Computed values

- a 4-atom Ru cluster on α-cristobalite SiO2(101) with 2.4 OSiMe3 and 2.4 OH per nm², lowest form found, unreacted with the surface: r2SCAN+rVV10 (remark: this method missed its lab check; may include a change of the surface itself; an atom lies within the surface; the flat form isn't level) formation energy per metal atom (reference: bulk metal) 3.53 eV, cluster binding energy per atom with respect to atoms in vacuum (> 0 if bound) 3.14 eV
- a 2-atom Rh cluster on hydroxylated monoclinic HfO2(-111), with 2.3 terminal OH and 2.3 bridging OH per nm², lowest form found, unreacted with the surface: DFT (PBEsol) (remark: the same calculation in r2SCAN+rVV10 missed its lab check; rests on an intact structure that is metastable against reacting with the surface) formation energy per metal atom (reference: bulk metal) 2.98 eV, cluster binding energy per atom with respect to atoms in vacuum (> 0 if bound) 3.69 eV
- adsorbed Pd cluster of size n = 6 on Ir(111), putative global minimum, unreacted with the surface: RPBE (remark: the same calculation in r2SCAN+rVV10 missed its lab check; a larger cell may hold a lower, longer shape; this method wrongly makes the bulk metal magnetic) formation energy per metal atom (reference: bulk metal) -0.03 eV
- cluster of 3 Co atoms on the bare (010) surface of α-MoO₃, putative global minimum, unreacted with the surface: DFT (PBEsol) (remark: the same calculation in r2SCAN+rVV10 missed its lab check) formation energy per metal atom (reference: bulk metal) 1.19 eV, cluster binding energy per atom with respect to atoms in vacuum (> 0 if bound) 4.63 eV
- 2-atom niobium nucleus on the surface of monolayer WS₂, putative global minimum, unreacted with the surface: rev-vdW-DF2 (remark: the same calculation in r2SCAN+rVV10 missed its lab check) formation energy per metal atom (reference: bulk metal) 3.55 eV
- cluster of 4 Nb atoms on the bare GaN(101̄0) surface, putative global minimum, unreacted with the surface: rev-vdW-DF2 (remark: the same calculation in r2SCAN+rVV10 missed its lab check; the flat form isn't level) formation energy per metal atom (reference: bulk metal) 1.49 eV
- Fe_2 on bare Ge(100)-p(2×2) featuring buckled surface dimers, no passivation, lowest-energy structure found, surface reactions included: rev-vdW-DF2 (remark: the same calculation in r2SCAN+rVV10 missed its lab check; an atom lies within the surface; it reacts with the surface, and a lower structure may well be missing) formation energy per metal atom (reference: bulk metal) 1.07 eV, cluster binding energy per atom with respect to atoms in vacuum (> 0 if bound) 3.97 eV
- a 6-atom Nb cluster on bare Si(100), with buckled dimers (p(2×2)), lowest form found, unreacted with the surface: rev-vdW-DF2 (remark: the same calculation in r2SCAN+rVV10 missed its lab check; an atom lies within the surface; rests on an intact structure that is metastable against reacting with the surface; the flat form isn't level) formation energy per metal atom (reference: bulk metal) 0.66 eV, fragmentation energy into adsorbed clusters of 4 and 2 atoms 1.36 eV, fragmentation energy into adsorbed clusters of 3 and 3 atoms 1.52 eV
- 2-atom palladium nucleus on the surface of monolayer MoSe₂, putative global minimum, unreacted with the surface: r2SCAN+rVV10 (remark: this method missed its lab check; this method wrongly makes the bulk metal magnetic) formation energy per metal atom (reference: bulk metal) 1.91 eV
- 2-atom Ta cluster on bare β-Si₃N₄(0001), putative global minimum, unreacted with the surface: DFT (PBEsol) (remark: the same calculation in r2SCAN+rVV10 missed its lab check; the surface is metastable, as it has a lower form; the flat form isn't level) formation energy per metal atom (reference: bulk metal) 0.70 eV, cluster binding energy per atom with respect to atoms in vacuum (> 0 if bound) 8.23 eV